SrMgPt2Zn (I-4m2), (100) surface, 8.3 Å film | rMS-RPBEl (remark: doubtful: it includes the strain energy of another functional's geometry) | surface formation energy: 0.99 J m-2
(001)-oriented In2ZrCl6 surface (C2/m), film 22.9 angstroms in thickness | SOGGA (remark: doubtful: it includes the strain energy of another functional's geometry) | surface formation energy: 0.02 J m-2